Within DFT (PBEsol), I on the Se site (next to 2 Sn and 1 Ti) in a sheet of Se6SnTiZr (8.33% I) is found to have a density of states within about 0.4 eV of the Fermi level of 0.244 states/eV per atom.
Within DFT-LDA, Ca2Ge2MgPb [P-4m2] is found to have a density of states within about 0.4 eV of the Fermi level of 0.407 states/eV per atom.
Neutral antisite Si on the Ti sublattice (site 2 of 3) in NbSi4Ti3 [Pmmm] (32-atom cell) was studied in DFT (PBEsol), where its density of states within about 0.4 eV of the Fermi level equals 0.569 states/eV per atom.
Within DFT (PBE), Co4LuY [F-43m] is found to have a density of states within about 0.4 eV of the Fermi level of 1.175 states/eV per atom, a spin polarisation near the Fermi level of -53.97 % and a largest spin moment on one atom of 1.116 μB.
MoSi2 [Fmmm] was studied in SCAN, where its density of states within about 0.4 eV of the Fermi level equals 0.091 states/eV per atom.
Within DFT (PBE), a neutral Au vacancy in hcp Au [P63/mmc] (36-atom cell) is found to have a density of states within about 0.4 eV of the Fermi level of 0.283 states/eV per atom.
Ba2O6TaZr [Cmmm] was studied in DFT (PBEsol), where its density of states within about 0.4 eV of the Fermi level equals 0.188 states/eV per atom.
As on the C site in CSi5 [I-4m2] (1 in 5) was studied in DFT (PBEsol), where its density of states within about 0.4 eV of the Fermi level equals 0.131 states/eV per atom.
Within r2SCAN meta-GGA, O10Ti5V [Amm2] is found to have a density of states within about 0.4 eV of the Fermi level of 0.456 states/eV per atom, a spin polarisation near the Fermi level of 86.99 % and a largest spin moment on one atom of 1.653 μB.
Within DFT (PBE), Pb on the Tl site in AuTl2 [I4/mcm] (25% Pb) is found to have a density of states within about 0.4 eV of the Fermi level of 0.433 states/eV per atom.
Al substituting for Sn (9-fold site) in NaSn5 [P-421m] (1 in 20) was studied in r2SCAN meta-GGA, where its density of states within about 0.4 eV of the Fermi level equals 0.188 states/eV per atom.
W on the Mo site (site 3 of 4) in Mo4NbTa2 [Fmm2] (12.5% W) was studied in DFT (PBE), where its density of states within about 0.4 eV of the Fermi level equals 0.679 states/eV per atom.